Mg3Ni6Si2 (space group Im-3m) by r²SCAN => size of the Ni NMR quadrupolar coupling C_Q 13.4 MHz, highest Ni NQR frequency 6.73 MHz, V_zz at the Si nucleus 6.66 ×10²¹ V/m², Si-site field-gradient asymmetry parameter 0.00